Relaxed structures from a DFT study of a regular Si-O bond near the interface of SiO2 on the polar faces of 4H-SiC (model 3)

They can include metastable forms and reference structures, such as a clean host or a free molecule. Learned potentials proposed many of the starting structures, and made any amorphous part.

A reaction's end (C91H10O63Si119), relaxed in HSE06:
283
Lattice="11.0972 0 0 -0.4268 11.089 0 -0.2774 0.1456 26.3739" pbc="T T T"
C 4.114 4.492 0.603
C 3.268 7.484 0.589
C 8.027 0.788 0.68
C 5.026 1.527 0.709
C 10.126 3.014 0.738
C 7.132 3.765 0.682
C 5.501 9.645 0.685
C 0.033 0.056 0.755
C 1.953 2.183 0.753
C 1.149 5.221 0.751
C 9.293 5.971 0.796
C 6.307 6.71 0.766
C 0.33 8.175 0.798
C 8.508 8.978 0.82
C 2.408 10.414 0.836
Si 3.71 2.751 1.244
Si 9.768 1.266 1.284
Si 6.734 2.029 1.318
Si 0.724 3.498 1.346
Si 8.846 4.245 1.328
Si 5.843 4.981 1.305
Si 2.862 5.74 1.268
Si 5.006 7.94 1.306
Si 4.183 10.886 1.29
Si -0.108 6.458 1.374
Si 8.025 7.205 1.355
Si 2.026 8.661 1.377
Si 10.225 9.448 1.414
Si 7.171 10.182 1.373
Si 1.622 0.546 1.628
C 9.73 1.279 3.205
C 6.729 2.025 3.204
C 3.723 2.764 3.169
C 0.748 3.502 3.235
C 8.855 4.24 3.219
C 5.859 4.982 3.195
C 2.886 5.733 3.179
C 8.016 7.219 3.236
C 5.009 7.944 3.2
C 7.167 10.166 3.243
C 4.169 10.892 3.201
C -0.097 6.463 3.255
C 2.041 8.67 3.262
C 10.177 9.43 3.288
C 1.615 0.547 3.416
Si 8.441 2.513 3.841
Si 5.438 3.259 3.822
Si 2.461 4.005 3.831
Si 7.577 5.478 3.839
Si 4.586 6.219 3.832
Si 6.303 0.302 3.851
Si 3.346 1.052 3.889
Si 0.312 1.797 3.911
Si 10.567 4.74 3.863
Si 1.613 6.948 3.871
Si 9.727 7.7 3.881
Si 6.725 8.437 3.85
Si 3.744 9.173 3.863
Si 0.769 9.89 3.947
Si 8.88 10.657 3.877
C 6.306 0.3 5.743
C 8.443 2.517 5.738
C 5.449 3.261 5.721
C 2.47 4.005 5.732
C 7.585 5.48 5.733
C 4.595 6.224 5.727
C 6.73 8.437 5.741
C 3.335 1.05 5.773
C 0.327 1.793 5.788
C 10.579 4.745 5.754
C 1.619 6.958 5.761
C 9.726 7.702 5.769
C 3.746 9.181 5.755
C 0.766 9.908 5.817
C 8.874 10.655 5.768
Si 5.874 4.99 6.347
Si 1.618 0.559 6.407
Si 9.72 1.292 6.387
Si 6.731 2.027 6.354
Si 3.749 2.778 6.37
Si 0.766 3.519 6.385
Si 8.872 4.248 6.358
Si 2.897 5.727 6.371
Si -0.088 6.471 6.385
Si 8.015 7.207 6.365
Si 5.024 7.946 6.367
Si 2.047 8.678 6.406
Si 10.149 9.422 6.413
Si 7.162 10.158 6.375
Si 4.178 10.9 6.385
C 6.734 2.025 8.238
C 3.746 2.776 8.25
C 8.885 4.254 8.238
C 5.876 4.993 8.23
C 8.025 7.211 8.245
C 1.615 0.562 8.301
C 9.73 1.291 8.261
C 0.776 3.52 8.272
C 2.898 5.733 8.257
C -0.079 6.484 8.27
C 5.027 7.95 8.251
C 2.045 8.688 8.29
C 10.154 9.429 8.303
C 7.167 10.155 8.263
C 4.171 10.901 8.266
Si 7.17 3.761 8.835
Si 10.999 0.069 8.935
Si 8.028 0.795 8.874
Si 5.017 1.542 8.876
Si 2.054 2.29 8.922
Si 10.163 3.012 8.88
Si 4.167 4.494 8.88
Si 1.193 5.249 8.902
Si 9.311 5.987 8.874
Si 6.319 6.722 8.859
Si 3.324 7.456 8.898
Si 0.341 8.203 8.939
Si 8.45 8.924 8.916
Si 5.454 9.675 8.891
Si 2.469 10.413 8.923
C 7.179 3.766 10.697
C 6.328 6.728 10.734
C -0.104 0.077 10.845
C 8.035 0.791 10.752
C 5.014 1.54 10.76
C 2.062 2.295 10.829
C 10.174 3.008 10.762
C 4.161 4.493 10.767
C 1.195 5.258 10.791
C 9.33 5.994 10.755
C 3.325 7.464 10.785
C 8.457 8.915 10.822
C 5.452 9.681 10.781
C 2.464 10.419 10.822
C 0.348 8.217 10.854
Si 6.742 2.034 11.287
Si 8.899 4.259 11.309
Si 5.886 4.997 11.293
Si 1.612 0.57 11.448
Si 0.769 3.536 11.414
Si 2.901 5.745 11.414
Si 8.033 7.168 11.423
Si 5.04 7.942 11.374
Si 7.17 10.161 11.388
Si 4.171 10.914 11.426
Si 9.703 1.318 11.461
Si 3.781 2.776 11.469
Si -0.074 6.483 11.451
Si 2.069 8.695 11.474
Si 10.15 9.442 11.493
C 6.74 2.013 13.095
C 8.932 4.271 13.129
C 5.872 5.005 13.108
C 5.055 7.92 13.243
C 1.596 0.584 13.332
C 0.774 3.559 13.296
C 2.914 5.76 13.304
C 8.036 7.12 13.343
C 7.16 10.146 13.261
C 4.174 10.919 13.343
C 9.672 1.348 13.431
C 3.817 2.775 13.446
C -0.055 6.49 13.365
C 2.1 8.707 13.403
C 10.146 9.459 13.432
Si 6.333 0.358 13.786
Si 4.655 6.181 13.828
Si 6.764 8.381 13.822
Si 0.325 1.859 13.911
Si 8.302 2.682 13.867
Si 5.665 3.32 13.877
Si 2.501 4.043 13.925
Si 10.547 4.763 13.896
Si 7.553 5.282 13.861
Si 3.299 1.042 14.004
Si 1.656 6.981 14.014
Si 9.722 7.686 13.989
Si 3.867 9.169 13.968
Si 0.796 9.944 13.988
Si 8.803 10.685 13.998
C 7.174 3.759 15.094
O 6.47 0.581 15.401
O 4.857 6.021 15.447
O 6.743 8.288 15.444
O 0.415 2.075 15.517
O 2.503 4.317 15.51
O 10.23 4.78 15.523
H 9.704 7.666 15.47
O 4.247 9.126 15.599
O 0.949 9.991 15.636
O 8.486 10.693 15.634
O 3.073 0.891 15.653
O 1.676 7.086 15.667
H 7.173 3.761 16.178
H 2.475 3.707 16.27
Si 5.588 8.743 16.479
Si 7.134 11.105 16.451
Si 1.703 11.033 16.614
Si 4.731 6.076 17.046
Si 0.635 2.21 17.099
Si 10.442 4.74 17.121
Si 1.796 6.59 17.205
O 6.322 9.956 17.268
O 0.942 0.68 17.507
O 7.944 1.193 17.471
O 0.716 5.458 17.518
O 5.311 7.527 17.499
O 2.003 2.983 17.59
O 10.532 3.176 17.605
O 3.23 5.979 17.559
O 5.493 4.839 17.75
O 2.673 10.489 17.78
H 2.685 2.472 18.028
O 9.34 5.578 17.968
O 1.603 7.737 18.341
Si 7.609 1.666 18.954
O 7.016 3.167 18.987
Si 5.692 4.078 19.157
Si 9.564 6.252 19.441
Si 2.551 10.484 19.395
O 10.415 7.638 19.506
O 4.439 3.114 19.553
O 6.537 0.673 19.668
Si 0.846 8.155 19.712
O 8.988 1.612 19.8
O 1.158 9.755 19.834
O 3.828 9.608 19.886
O 3.026 0.926 19.986
O 8.095 6.611 19.975
O 10.34 5.125 20.331
O 5.902 5.174 20.322
O 5.831 7.823 20.524
Si 3.824 2.15 20.721
Si 6.711 6.496 20.78
Si 4.752 8.919 21.022
O 1.337 7.559 21.15
Si 6.269 0.58 21.271
Si 9.033 1.673 21.407
O 4.992 1.499 21.625
O 2.916 3.042 21.707
O 5.578 10.138 21.716
Si 10.341 4.476 21.809
O 9.421 3.156 21.864
O 10.096 0.629 22.013
O 7.572 1.23 21.976
O 3.765 8.155 22.032
O 2.813 5.692 22.092
O 7.08 6.311 22.349
Si 2.45 7.262 22.29
O 0.701 4.151 22.398
Si 2.303 4.245 22.598
O 9.634 5.546 22.768
O 8.756 9.616 23.28
Si 8.237 5.965 23.414
Si 9.493 11.045 23.463
O 2.011 7.585 23.855
O -0.133 11.045 24.127
O 2.719 4.163 24.178
O 8.629 7.254 24.281
Si 8.054 8.724 24.432
O 9.006 0.811 24.472
O 7.772 4.885 24.492
O 6.449 8.626 24.532
O 5.279 4.131 24.617
O 7.126 2.419 24.677
O 3.958 9.098 24.693
O 5.941 11.101 24.684
O 4.059 6.391 24.76
Si 3.908 4.809 25.104
Si 3.16 7.721 25.05
Si 7.576 0.985 25.204
Si 6.755 3.87 25.205
Si 5.376 9.67 25.206
Si 0.819 0.402 25.578
O 1.36 1.972 25.727
O 8.548 9.393 25.807
O 1.741 10.561 25.803
H 4.757 1.655 25.985
H 9.884 3.183 26.015
H 0.816 5.359 26.028
H 6.049 6.859 26.045
H 9.045 6.134 26.081
H 0.051 8.334 26.075
